Computed values

DFT (r2SCAN) gives KSi [I41/acd] (at 300 K) a κ_lat of 0.66 W m⁻¹ K⁻¹, a phonon thermal conductivity of the isotopically pure crystal of 0.66 W m⁻¹ K⁻¹, a lattice thermal conductivity of a polycrystal with 100 nm grains of 0.60 W m⁻¹ K⁻¹, a lattice thermal diffusivity of 0.51 mm²/s, an isochoric heat capacity per unit volume of 1.28 MJ/(m³ K) and an anharmonic phonon line width in % of frequency (heat-capacity-weighted average) of 3.6.